Calculated properties

According to transition-state theory on ωB97M-V//r2SCAN+rVV10, the ligand transfer F* + SiCl(CH3)3 → Cl* + SiF(CH3)3, which hands Cl to a top Hf atom (originally bonded to 5 F and 3 O) on fluorinated monoclinic HfO2(-111), with 18.3 F per nm² (1.31 nm² cell) (remark: r2SCAN+rVV10 missed its lab check on barriers; a lower path may exist; a surface atom is also pulled from its site; the starting site has a lower form; the surface is metastable, as it has a lower form) has a log10 of the rate in s⁻¹ at which a free site reacts over the barrier with the gas at 1 Torr, 150 °C of -11.2, a log10 of the rate in s⁻¹ at which a free site reacts over the barrier with the gas at 1 Torr, 250 °C of -9.1, a log10 of the rate in s⁻¹ at which a free site reacts over the barrier with the gas at 1 Torr, 350 °C of -7.6, a log10 of the rate coefficient in s⁻¹ for crossing the activation barrier from the adsorbed state, 150 °C of -6.4, a log10 of the rate coefficient in s⁻¹ for crossing the activation barrier from the adsorbed state, 250 °C of -3.0 and a log10 of the rate coefficient in s⁻¹ for crossing the activation barrier from the adsorbed state, 350 °C of -0.7.